Simulation summary

Compound  Space group  Functional  Optical dielectric constant calculated with r2SCAN
tetragonal potassium magnesium hydride K₂MgH₄  I4/mmm, no. 139  r2SCAN  2.96
triclinic CsTl₇(TeO₃)₄  P1, no. 1  r2SCAN  4.82
rhombohedral barium lead sulfide Ba₃Pb₅S₈  R3m, no. 160  r2SCAN  7.74
orthorhombic RhOF  Pmn2₁, no. 31  r2SCAN  11.73